Computed values

Compound, Case, Functional, Remark, "θeq(200 °C, 10 Pa NH3) [per nm²]", "θeq(300 °C, 10 Pa NH3) [per nm²]", "θeq(400 °C, 10 Pa NH3) [per nm²]"
an adlayer of NH3 on Cu(111), 0.9 nm² cell, harmonic free energies on RPBE//rev-vdW-DF2, "rough, and ignores reactions", 0.0, 0.0, 0.0